Simulation summary

CuAsF<sub>5</sub> (space group C2/c), point defect O<sub>F</sub> (next to 1 As), 1 in 20 by LDA (remark: not the ground state; doubtful) -> total magnetization of the cell 0.000 μB, maximum spin magnetic moment on a single atom 0.000 μB
Ag<sub>2</sub>InGaSe<sub>2</sub>Te<sub>2</sub> (space group C2), point defect Sb<sub>Se</sub>, 1 in 8 by mBEEF -> total magnetization of the cell 0.973 μB, maximum spin magnetic moment on a single atom 0.193 μB
Ba<sub>3</sub>SiO<sub>5</sub> (space group P-43m), point defect Sb<sub>Si</sub>, 1 in 4 by PBEsol -> total magnetization of the cell 1 μB, maximum spin magnetic moment on a single atom 0.140 μB
H<sub>4</sub>MnO<sub>2</sub>Br<sub>2</sub> (space group C2/m), point defect Te<sub>Br</sub>, 1 in 8 by PBEsol (remark: not the ground state) -> total magnetization of the cell 19 μB, maximum spin magnetic moment on a single atom 4.187 μB
tetragonal SrTiO3 (space group I4/mcm), Ca substituting for Ti, 1 in 8 by r2SCAN -> total magnetization of the cell 1.951 μB, maximum spin magnetic moment on a single atom 0.183 μB
MgVO<sub>3</sub> (space group Cmcm), point defect Ga<sub>Mg</sub>, 1 in 6 by PBEsol (remark: doubtful: the moment doesn't fit the electron count, so bands are partly filled on this k-mesh) -> total magnetization of the cell 6.479 μB, maximum spin magnetic moment on a single atom 0.892 μB
Sr3P2 (space group P-3m1), neutral Sr vacancy (12-fold site), 30-atom cell by PBEsol (remark: doubtful: the moment doesn't fit the electron count, so bands are partly filled on this k-mesh) -> total magnetization of the cell 1.219 μB, maximum spin magnetic moment on a single atom 0.083 μB
Lu<sub>3</sub>Al<sub>5</sub>O<sub>12</sub> (space group Ia-3d), point defect Hf<sub>Lu</sub>, 1 in 12 by PBEsol -> total magnetization of the cell 1 μB, maximum spin magnetic moment on a single atom 0.306 μB